Computed values

crystal & symmetry & case & theory & EA [eV] & experimental value \\
\hline
SnO2 & Fd-3m & (001) surface, 9.0 Å film & LAK & 4.87 & SnO2 (P42/mnm): electron affinity 4.8 eV \\